First-principles data

[HISS] SrCa2Cu9 (space group C2/m): density of states N(E) averaged over approximately E_F ± 0.4 eV = 0.312 states/eV per atom
[r2SCAN] SrCa2Mg9 (space group R-3m), Y_Ca center, 1 in every 8 substituted (remark: doubtful: it includes the strain energy of another functional's geometry): substitution energy E_sub = 0.0 eV
[N12] dipotassium ditelluride (space group P63/mmc), (11-20) surface plane, 11.1-Å-thick slab: electron affinity (EA) = 2.5 eV
[MACE-MPA-0 (machine-learned potential)] Mg6YAg4 (space group P-6m2), Ca substituting for Mg (4-fold site), 1 in 18: substitution energy E_sub = 0.2 eV
[HSE06] Hf3Ti3GeSi2 (space group P31m): density of states N(E) averaged over approximately E_F ± 0.4 eV = 0.419 states/eV per atom
[PBEsol] MnPt3Sb8 (space group R-3), (0001) surface plane, 7.4-Å-thick slab (remark: not the ground state): net magnetic moment μ = 0.2 μ_B/atom
[r2SCAN] Rb2MgHF3, (100) film, about 10 Å thick ({100} on the underlying tetragonal axes): valence band maximum below the vacuum level = 4.8 eV
[LDA] ScNiAl (space group P-62m), (10-10) surface plane, 17.7-Å-thick slab (remark: doubtful: it includes the strain energy of another functional's geometry): surface energy per unit area = 2.2 J m-2
[PET-MAD-S 1.6 (machine-learned potential)] In3O4 (space group I41/amd), Zn_In center (4-fold site), 1 in every 12 substituted: substitution energy E_sub = -0.3 eV
[r2SCAN+rVV10] La2Ni3CuAs4 (space group P-4m2), Pt_Cu center, 1 in every 4 substituted (remark: doubtful: it includes the strain energy of another functional's geometry): substitution energy E_sub = -0.4 eV
[r2SCAN+SOC] CsZn4As3 (space group P4/mmm), V_As^{0} center (8-fold site), 32-atom simulation cell, with respect to the elemental phases: formation energy = 1.9 eV
[r2SCAN+D3(BJ)-ATM] Ti2ZnN (space group P63/mmc): density of states N(E) averaged over approximately E_F ± 0.2 eV = 0.489 states/eV per atom
[r2SCAN] Ba2YAg3Bi4 (space group P-4m2), V_Ag^{0} center (5-fold site), 30-atom host supercell: density of states N(E) averaged over approximately E_F ± 0.4 eV = 0.359 states/eV per atom
[PBEsol] IrPt3 (space group Pm-3m), (311) surface, 11.7 Å film: density of states N(E) averaged over approximately E_F ± 0.2 eV = 1.462 states/eV per atom
[r2SCAN] ordered Hf0.5Zr0.25Ti0.25N (space group P4mm): lattice parameter a = 3.168 angstrom, unit-cell parameter c = 8.964 angstrom
[LDA] MoPt2 (space group Immm), (001) surface, 16.5 Å film: density of states N(E) averaged over approximately E_F ± 0.2 eV = 0.764 states/eV per atom